Computed values

* single F-for-O substitution in a low-density model of amorphous InGaZnO4 at 5.53 g/cm³, at an O site originally bonded to Ga at 1.91 Å, Zn at 2.01 Å, Zn at 2.03 Å, Zn at 2.19 Å: DFT (r2SCAN) (remark: a learned potential made the glass; not checked against measurements; one site in one model) Fermi level, counted upwards from the conduction band minimum, at which the ion takes two electrons and parts into a neutral O vacancy and a distant ion (charge +1) 0.65 eV
* F_O defect in a-Ga-Zn-O (Ga/Zn = 1/2), at an O site originally bonded to Ga at 1.86 Å, Ga at 1.87 Å, Zn at 2.00 Å: DD-PBE0 (remark: a learned potential made the glass; not checked against measurements; one site in one model) Fermi level, counted upwards from the conduction band minimum, at which the ion takes two electrons and parts into a neutral O vacancy and a distant ion (charge +1) -0.34 eV
* F on O's site in amorphous In-Zn oxide (In:Zn = 1:2), at an O site originally bonded to Zn at 1.95 Å, Zn at 2.03 Å, In at 2.12 Å, In at 2.51 Å: DFT (r2SCAN) (remark: a learned potential made the glass; not checked against measurements; one site in one model) Fermi level, counted upwards from the conduction band minimum, at which the ion takes two electrons and parts into a neutral O vacancy and a distant ion (charge +1) 0.83 eV
* substitutional fluorine impurity (F_O) in amorphous In-Ga-Zn-O of composition In:Ga:Zn = 2:1:1, at an O site originally bonded to Ga at 1.83 Å, Ga at 1.84 Å, Zn at 2.03 Å: HISS (remark: a learned potential made the glass; not checked against measurements; one site in one model) Fermi level, counted upwards from the conduction band minimum, at which the ion takes two electrons and parts into a neutral O vacancy and a distant ion (charge +1) 0.35 eV
* F_O defect in a-Ga-Zn-O (Ga/Zn = 5/1), at an O site originally bonded to Ga at 1.84 Å, Ga at 1.88 Å, Ga at 1.90 Å: HISS (remark: a learned potential made the glass; not checked against measurements; one site in one model) Fermi level, counted upwards from the conduction band minimum, at which the ion takes two electrons and parts into a neutral O vacancy and a distant ion (charge +1) -0.11 eV
* F_O defect in amorphous Ga2O3, at an O site originally bonded to Ga at 1.83 Å, Ga at 1.90 Å, Ga at 1.93 Å: HISS (remark: a learned potential made the glass; not checked against measurements; one site in one model) Fermi level, counted upwards from the conduction band minimum, at which the ion takes two electrons and parts into a neutral O vacancy and a distant ion (charge +1) -0.63 eV
* F on O's site in amorphous In-Ga-Zn oxide (In:Ga:Zn = 2:1:2), at an O site originally bonded to Ga at 1.80 Å, Zn at 1.96 Å, In at 2.10 Å: DD-PBE0 (remark: a learned potential made the glass; not checked against measurements; one site in one model) Fermi level, counted upwards from the conduction band minimum, at which the ion takes two electrons and parts into a neutral O vacancy and a distant ion (charge +1) -0.08 eV
* Cl on O's site in amorphous In-Ga oxide (In:Ga = 1:5), at an O site originally bonded to Ga at 1.84 Å, Ga at 1.84 Å, Ga at 1.92 Å: HSE06 (relaxed in HSE06) (remark: a learned potential made the glass; not checked against measurements; one site in one model; includes a lasting rearrangement of the glass) Fermi level, counted upwards from the conduction band minimum, at which the ion takes two electrons and parts into a neutral O vacancy and a distant ion (charge +1) 0.30 eV
* F_O defect in a-Ga-Zn-O (Ga/Zn = 2/1), at an O site originally bonded to Ga at 1.83 Å, Ga at 1.94 Å, Zn at 2.09 Å: HISS (remark: a learned potential made the glass; not checked against measurements; one site in one model) Fermi level, counted upwards from the conduction band minimum, at which the ion takes two electrons and parts into a neutral O vacancy and a distant ion (charge +1) -0.12 eV